crystal; case; theory; remark; result
clean Si(100)-p(2×2) with buckled dimers; "Cl atom (bonded to Si of the surface; one of 2 alike) of reacted SnCl4 (split into Cl2Sn (on Si) and 2 × Cl (on Si)), surface coverage 0.85 nm⁻²"; r²SCAN ΔSCF on r²SCAN+rVV10 geometries; "its lab check passed, but had no case like this; other products may be lower"; Cl 2p3/2 XPS binding energy referred to the vacuum level of the surface before adsorption and calibrated to a single measured peak 204.15 eV
bare W(110) surface; "reaction Ru(tmm)(CO)3 → Ru(tmm)(CO)2* + CO* (Ru(tmm)(CO)3 = tricarbonyl(trimethylenemethane)ruthenium) at a full inhibitor layer of butanal (bound by butanal → C4H7O* + ½ H2; 4.0 per nm²), less one molecule per cell,, in-plane cell area 1.48 nm²"; r²SCAN+rVV10; "not checked against measurements; the inhibitors move aside, over an unknown barrier"; reaction energy with the products still adsorbed, referenced to the separated reactants -2.78 eV